Computed values

Q: What does DD-PBE0 give for La3TaO7 (C2221)?
A: The calculated smallest direct gap is 5.891 eV.
Experimentally, La3TaO7 (orthorhombic weberite, Cmcm) has a band gap of 4.6 eV.

Task: estimate the HSE06+D3(BJ) result for PtS$_{2}$ (platinum sulfide) (P6$_{3}$mc).
Answer: calculated smallest direct gap 1.826 eV

Q: What does DFT-LDA give for Pb2MgSnTe4 (R3m) (-2% biaxial strain in the (11-20) plane) (remark: doubtful: the gap is so narrow that the bands may be crossed or inverted)?
A: The calculated smallest direct gap is 0.376 eV.

Q: What does r²SCANh give for ordered GeS$_{0.5}$Se$_{1.5}$ (Cm)?
A: The calculated smallest direct gap is 2.184 eV.

Q: What does M08-SO give for TiSi$_{3}$C$_{4}$ (Amm2)?
A: The calculated smallest direct gap is 5.099 eV.

Task: estimate the evGW0@r²SCAN result for GaAl5PAs5 (P3m1) (-1.2% biaxial strain in the (0001) plane).
Answer: calculated smallest direct gap 2.615 eV

Task: estimate the DFT-LDA result for ordered BaZr$_{0.5}$Ti$_{0.5}$N$_{2}$ (P4mm) (under biaxial strain of +2.4% in the (001) plane).
Answer: calculated smallest direct gap 0.655 eV

Task: estimate the r²SCAN+D3(BJ) result for C6N4 (P21/c) (at 0.5 GPa).
Answer: calculated smallest direct gap 2.263 eV